Simulation summary

r²SCAN+rVV10 gives H2O2 adsorbed on chlorinated rutile TiO2(110) with 2.6 terminal and 2.6 bridging Cl per nm² (molecular adsorbate, areal density 0.87 nm⁻²) (remark: at best metastable, as a reacted form is lower in r2SCAN+rVV10) a shortest adsorbate–surface O–Ti distance of 2.35 angstrom, a length of the shortest O-H···Cl H-bond, measured from the adsorbate H atom to the acceptor of 2.39 angstrom, a largest change in O-H bond length on adsorption of 0.015 angstrom and a largest adsorption-induced change in O-O bond length of 0.006 angstrom.

rev-vdW-DF2 gives tBuOH adsorbed on bare TiN(100) (coverage 0.86 per nm², intact) a shortest adsorbate–surface O–Ti distance of 2.29 angstrom.

rev-vdW-DF2 predicts that SiCl2OCH(CH3)2 on a C54 TiSi2(131) surface terminated by both Si and Ti atoms (indexed with a < b < c) (remark: some starts fell apart, so it may be short-lived) has a shortest O-Ti distance (adsorbate O, surface Ti) of 2.09 angstrom, a shortest Si-Ti distance (adsorbate Si, surface Ti) of 2.56 angstrom, a shortest Cl-Ti distance (adsorbate Cl, surface Ti) of 2.53 angstrom, a maximum C–C bond distance in the adsorbate of 1.52 angstrom, a r(C–O) within the adsorbate of 1.49 angstrom and a r(O–Si) within the adsorbate of 1.74 angstrom.